At the mBEEF level, InAl2P2Sb (Cm) (remark: doubtful) shows an average electron effective mass of 0.38 m_0.

According to r²SCAN, TiCoGe (P-62m) (pressurized to 5 GPa) has a net magnetization of 0.17 μ_B/atom.